First-principles data

r2SCAN gives Ge at the coincidence interface of Cu(111) with N-terminated TiN(111) (one solute atom per 0.66 nm², matched at 4:3 surface cells, rotated by 30°, TiN strained by -2.4% and -2.4%) (remark: not checked against measurements; an idealized interface, with no sites tried inside the TiN) a fracture-surface segregation energy of a solute from a substitutional site in bulk Cu to the TiN fracture surface, negative if bound of -1.71 eV.